Crystal & Space group & Case & Theory & Remark & Result \\
\hline
amorphous SiO$_2$ film surface with an areal OH density of 4.1/nm² & - & isopropoxodimethylaluminium adsorbed on a full inhibitor layer of bis(dimethylamino)dimethylsilane (bound by SiMe2(NMe2)2 + H* → SiC4H12N* + C2H7N; 2.1 per nm²), lateral cell area 1.45 nm², under 10 Pa of gas & transition-state theory on r2SCAN+rVV10 & not checked against measurements; one patch of a glass that a learned potential made; the slab has a lower form; with estimated vibrations & lg θ$_{eq}$ for molecular adsorption at 250 °C, with no reactions considered -3.4 \\
Σ59 (7-13)[11-2] symmetric tilt grain boundary in bcc W & - & - & r2SCAN & not checked against measurements & work of separation from the relaxed surface energies of the pristine crystal 5.00 J/m^2; single-crystal cleavage work parallel to the boundary planes 8.04 J/m^2 \\
the gas-phase dissociative ionization e⁻ + TeHEt → TeEt + H⁺ + 2 e⁻ & - & - & ωB97M-V//ωB97X-D3(BJ) & not checked against measurements & thermochemical threshold E$_{th}$(0 K) 16.13 eV \\
gas-phase reaction MoOF4 + SiH3OH → MoO(OSiH3)F3 + HF & - & second reactant: a molecular model of a lone silanol, in its smallest model; surface modeled: silica & transition-state theory with Eckart tunneling on r2SCAN-D4//ωB97X-D3(BJ) & not checked against measurements & log10 k at 100 °C (high-pressure limit, k in cm³ molecule⁻¹ s⁻¹) -15.5; log10 k at 200 °C (high-pressure limit, k in cm³ molecule⁻¹ s⁻¹) -15.2; log10 k at 300 °C (high-pressure limit, k in cm³ molecule⁻¹ s⁻¹) -15.1; log10 k at 400 °C (high-pressure limit, k in cm³ molecule⁻¹ s⁻¹) -14.9 \\
amorphous In-Ga-Zn-O (In:Ga:Zn = 1:2:1) & - & Ga atom (neighbours O at 1.79, 1.80 and 1.86 Å; nearest metal Ga at 3.03 Å; 2.61 Å from the defect) at an O vacancy holding one H (charge 0; as H on metal; the missing O was bonded to 1 In and 2 Ga; nearest metals Ga at 1.9 Å, In at 2.1 Å, Ga at 2.6 Å, Zn at 2.7 Å and In at 3.3 Å) & LAK on r2SCAN geometries & not checked against measurements; a learned potential made the glass; the isotropic part lacks core polarization; this form is never the stable one in HSE06 & Fermi contact term of the ⁶⁹Ga nucleus 581 MHz; ⁶⁹Ga principal hyperfine coupling (smallest in magnitude) 536 MHz; principal ⁶⁹Ga HFCC (middle in magnitude) 537 MHz; largest-magnitude principal value of the ⁶⁹Ga hyperfine tensor 669 MHz \\
CHF$_3$/a-InGaZnO$_4$, clean amorphous surface & - & coverage 0.86 × 10¹⁴ cm⁻², molecular state & r2SCAN+rVV10 & one small patch, and a learned potential made the glass & minimum F-Zn distance between adsorbate F and surface Zn 2.28 angstrom; largest-magnitude change in C-F bond length on adsorption (signed) 0.052 angstrom; largest-magnitude change in C-H bond length on adsorption (signed) 0.000 angstrom \\
Ni at the Σ5 (310)[001] symmetric tilt grain boundary in bcc Mo & - & substituting for Mo, 6.37 solute atoms per nm² & PBEsol + Landauer transport & the same calculation in r2SCAN missed its lab check on pure metals' clean boundaries; the solute changed the boundary's structure & additional specific resistance due to the solute 0.223 fΩ m²; specific resistance (resistance × area) 0.859 fΩ m²; mean electron reflection probability 52.1 %; area-normalised Landauer conductance, G/A 0.6065 ×10¹⁵ S/m² \\
reaction InCl$_2$I(g) + e⁻ → InClI⁺(g) + Cl⁻(g) + e⁻ & - & - & r2SCAN-D4//ωB97X-D3(BJ) & not checked against measurements & thermochemical threshold E$_{th}$(0 K) 7.83 eV \\
4H-carborundum & P6$_3$mc, #186 & B$_{C}$-B$_{C}$ complex, 4H polytype, charge +1, spin 1/2, on the quasi-cubic site of C and the quasi-cubic site of C, about C1 symmetry, nucleus: C with 4 Si at 1.84 to 1.91 Å, 3.12 Å from the atom with the most spin & HSE06 & probably depends on the cell's size & A(¹³C) principal value (smallest in magnitude) -0.41 MHz; ¹³C hyperfine principal value A$_2$ (intermediate in magnitude) -1.08 MHz; largest-magnitude principal value of the ¹³C hyperfine tensor 15.7 MHz; core-polarization contribution to the ¹³C isotropic hyperfine coupling constant -5.93 MHz \\
gaseous NiOI & - & name: iodooxonickel & CCSD(T)//ωB97X-D3(BJ) & not checked against measurements; probably a little low, as the bonds to iodine come out too short & vertical electron affinity EA_v 3.62 eV; first VDE of the corresponding monoanion 3.68 eV \\
amorphous Si$_3$N$_4$ with 4.3 NH$_2$ and 4.3 NH per 100 Å² of surface & - & tricarbonyl(trimethylenemethane)ruthenium adsorbed on a full inhibitor layer of benzenethiol (bound by PhSH + NH2* → C6H5S* + NH3; 3.4 per nm²), 1.16 nm² supercell & HSE06-D3(BJ)//r2SCAN+rVV10 & not checked against measurements; one patch of a glass that a learned potential made; the slab has a lower form & energy of molecular adsorption, with negative values meaning bound -0.52 eV \\
c-elemental silicon & - & W$_{i}$ migration, path: the lowest for long-range travel, charge +1 & HSE06 & a change of spin could lower the barrier; the same calculation in r2SCAN missed its lab check & pressure derivative of the migration barrier, dE_m/dP 11.5 Å^3; strain derivative of the migration barrier for biaxial strain in the (001) plane (tensile positive) -89 meV/%; smallest signed change in migration barrier per unit tensile strain over all orientations, uniaxial stress along [110] -45 meV/%; maximum strain derivative of the migration barrier over orientations, uniaxial stress along [110] (tensile strain positive) -38 meV/% \\